Simulation summary

formula, symmetry, system, functional, V/N [Å^3/atom]
trigonal Cu₂Sb₄Sr₃Zn₂, P3̄m1, -, PBEsol, 25.8
rhombohedral CoIn₂NiSn₂, R3m, -0.8% isotropic strain within the (112̄0) plane, LDA, 18.5
MgTiAg4, Cmmm, -, MACE-MPA-0 (machine-learned potential), 17.9
InGa6As5Bi2, Imm2, -, PET-MAD-S 1.6 (machine-learned potential), 26.0
La4Ag2PbGa, R-3m, +2.4% uniaxial strain along [11-20], r2SCAN, 28.9
monoclinic Ba₅BiO₂Sb, Cm, -, PBEsol, 33.1
monoclinic Se₃TeZr₂, C2/m, +1% uniaxial strain parallel to [010], r2SCAN+D3(BJ), 27.3
trigonal BrFeKO₆, P312, under 5 GPa pressure, PBEsol, 12.7